Simulation summary

When orthorhombic SnPb3Se2Te2 (space group Imm2, No. 44) is calculated with HSE06 (remark: doubtful: it includes the strain energy of another functional's geometry), the energy of mixing from Pb2SeTe and Sn2SeTe in the I41/amd structure is 2.978 meV/atom.